{"formula": "ordered Ga0.5Al0.5N", "sg": "No. 156", "case": "ion: Cu, by: interstitial, directions: 3", "xc": "HSE06 (on a learned potential's structures, which DFT didn't relax again where its forces were small, with any size correction from that potential's own relaxations, and in HSE06's lattice)", "3D migration barrier of interstitial Cu (HSE06) [eV]": 1.3}
{"formula": "scheelite-type hafnium germanate", "case": "ion: Cu, by: interstitial, directions: 3", "xc": "HSE06 (on a learned potential's structures, which DFT didn't relax again where its forces were small, with any size correction from that potential's own relaxations, and in HSE06's lattice)", "3D migration barrier of interstitial Cu (HSE06) [eV]": 1.68}